Compound & Space group & Case & Theory & Remark & Result \\
\hline
CoVAs₂ & Pmn2₁ & - & MACE-MPA-0 (machine-learned potential) & - & softest optical mode frequency at q = 0 (negative if unstable) 104.3 cm^-1 \\
InScO3 & R-3c & - & WC & - & E_form -2.57 eV atom⁻¹ \\
Pb₃HfTi₂O₉ & Pmm2 & - & SevenNet-l3i5 (machine-learned potential) & - & bulk modulus B 65 GPa \\
ZrSiC₂ & P6₃mc & - & PET-MAD-S 1.6 (machine-learned potential) & - & softest optical mode frequency at q = 0 (negative if unstable) 82.29 cm^-1 \\
MnCd₃ & P4/mmm & +2.25% [100]/[001] shear strain & PBE & - & average DOS within approximately ±0.4 eV of the Fermi level 0.520 states/eV per atom; maximum spin magnetic moment on a single atom 3.691 Bohr magnetons; E_strained − E_unstrained 1.057 meV atom⁻¹; shearing stress (τ) 0.749 GPa \\
Pb₂TiSnO₆ & Pmm2 & (001) biaxial strain, ε_∥ = +1%, ε_⊥ = 0 & PBE & - & E_strained − E_unstrained 2.154 meV atom⁻¹; mean in-plane normal stress in the tension-positive convention 2.828 GPa \\
SrLaSn2O6 & R32 & - & r2SCAN & - & average DOS within approximately ±0.2 eV of the Fermi level 0.106 states/eV per atom \\
NbSbI & P3m1 & - & PBE+D3(BJ) & - & volumetric mass density 7.470 g/cm³; average nearest-neighbor distance 2.811 angstrom; unit-cell parameter a 3.623 angstrom; unit-cell parameter c 6.679 angstrom; mean Sb-site bond distance (CN = 3) 2.807 angstrom \\
ScBN₂ & P3m1 & - & PBEsol & doubtful & average electron effective mass 1.47 m₀ \\
Hf₃SiO₈ & Cmmm & - & PBEsol & - & volumetric mass density 8.589 g/cm³; average nearest-neighbor distance 1.916 angstrom \\
ZrNb₂N₃ & P3̄m1 & - & PBE & - & volumetric mass density 7.939 g/cm³; average nearest-neighbor distance 2.224 angstrom; unit-cell parameter a 3.160 angstrom; unit-cell parameter c 7.716 angstrom; mean Zr-site bond distance (CN = 6) 2.264 angstrom \\
TaN & I4₁md & +1% (001) biaxial strain & r2SCAN & - & average electron effective mass 0.50 m₀ \\